DFT results

## gaseous SnMe(NH2)3⁺, doublet, cation of: triamido(methyl)tin
ωB97X-D3(BJ) results
lowest Hirshfeld spin population (N_α − N_β) of one amido ligand: -0.01
highest amido-group spin population (Hirshfeld): 0.56